formula; space group; functional; result; measured
SnZr₃; I4/mmm; DFT (r2SCAN); "density 7.21 g/cm³; cohesive energy 5.45 eV/atom; states at Fermi level 0.84 per eV per atom"; -
FO₄PTe; Ima2; r2SCAN+rVV10; "density 4.07 g/cm³; energy above competing phases 47 meV/atom; cohesive energy 4.54 eV/atom"; -
Hf₃O₉Ra₂Sr; P6₃/mmc; DFT (r2SCAN); "density 8.84 g/cm³; energy above competing phases 78 meV/atom; cohesive energy 6.81 eV/atom"; -
Ga₂GeNi₂; P-3m1; DFT (r2SCAN); "density 7.99 g/cm³; energy above competing phases 51 meV/atom; cohesive energy 4.08 eV/atom; states at Fermi level 0.27 per eV per atom"; -
NaSn₂; P4/nmm; DFT (r2SCAN); "density 4.63 g/cm³; cohesive energy 2.65 eV/atom; states at Fermi level 0.245 per eV per atom"; -
Bi₂IS; R-3m; r2SCAN+rVV10; "density 7.01 g/cm³; energy above competing phases 57 meV/atom; cohesive energy 2.70 eV/atom; states at Fermi level 0.04 per eV per atom"; -
InLi₂Th; Fm-3m; DFT (r2SCAN); "density 7.06 g/cm³; energy above competing phases 90 meV/atom; cohesive energy 3.05 eV/atom; states at Fermi level 0.39 per eV per atom"; -
B₂O₆RbTa; Pmn2₁; DFT (r2SCAN); "density 4.56 g/cm³; cohesive energy 6.59 eV/atom"; -
LaNaNb₄O₁₂; Pm; DFT (r2SCAN); "density 4.97 g/cm³; energy above competing phases 24 meV/atom; cohesive energy 6.62 eV/atom"; -
BaAg2GaAs; I4mm; r2SCAN+rVV10; "density 7.27 g/cm³; energy above competing phases 76 meV/atom; cohesive energy 3.46 eV/atom; states at Fermi level 0.30 per eV per atom"; -
CuKTe₃Zr; Cmcm; HSE06+D3; density 5.94 g/cm³; -
Br₃LiSn; R3c; DFT-PBEsol; density 4.29 g/cm³; -
AgAuRa; P-6m2; DFT (r2SCAN); "density 9.57 g/cm³; energy above competing phases -9 meV/atom; cohesive energy 3.10 eV/atom; states at Fermi level 0.29 per eV per atom"; -
BaCu2S2; I4/mmm; DFT (r2SCAN); "density 5.71 g/cm³; energy above competing phases 12 meV/atom; cohesive energy 4.26 eV/atom"; -
CaSb; P6₃/mmc; DFT (r2SCAN); "density 4.14 g/cm³; energy above competing phases -20 meV/atom; cohesive energy 3.41 eV/atom; states at Fermi level 0.26 per eV per atom"; -
In₃LaMgNi; Cmcm; DFT (r2SCAN); "density 6.88 g/cm³; energy above competing phases -19 meV/atom; cohesive energy 3.38 eV/atom; states at Fermi level 0.34 per eV per atom"; -
Se₃SnSr₂; Imm2; r2SCAN+rVV10; "density 4.94 g/cm³; cohesive energy 4.29 eV/atom"; -
KP₂Rh₂; I4/mmm; DFT (LDA); "density 5.46 g/cm³; states at Fermi level 0.27 per eV per atom"; -
HfNZr; Cmmm; DFT (r2SCAN); "density 9.99 g/cm³; energy above competing phases 10 meV/atom; states at Fermi level 0.41 per eV per atom"; -
CsCuIn₂S₄; I-4m2; r2SCAN+rVV10; "density 4.62 g/cm³; energy above competing phases 24 meV/atom; cohesive energy 3.71 eV/atom"; -
BaNb₂O₆Ti₂; P4/mmm; r2SCAN+rVV10; "density 6.24 g/cm³; energy above competing phases 17 meV/atom; cohesive energy 6.82 eV/atom; states at Fermi level 0.16 per eV per atom"; -
I₆Li₂Th; P-31m; r2SCAN+rVV10; "density 5.08 g/cm³; energy above competing phases 38 meV/atom; cohesive energy 3.39 eV/atom"; -
IrNiO₆Sr₂; C2/m; r2SCAN+U; "density 7.12 g/cm³; energy above competing phases -39 meV/atom"; -
Al₁₄Ca₁₂O₃₃; P1; DFT (r2SCAN); "density 2.68 g/cm³; energy above competing phases 15 meV/atom; cohesive energy 6.16 eV/atom"; Al14Ca12O33 (I-43d): density = 2.69 g/cm³